DFT results

According to RPBE, W substituting for Al at the (211) twin boundary in θ-CuAl2 (1.36 solute atoms per nm²) (remark: not checked against measurements; may include another fault beside the boundary) has a most-stable-site segregation energy, bulk CuAl2 same-site reference, negative when bound of -0.76 eV.